DFT results

crystal	symmetry	system	method	formation energy [eV per atom]
AuZn₅	#189	-	PET-OMat-S (machine-learned potential)	-0.11
ordered Cs₀.₅Na₀.₅MgP	#99	-	HSE	-0.67
Cu₂ZnSnO₄	#2	P-1 order	HSE	-1.22
Al₅NAs₂Sb₂	#160	-	N12	-0.02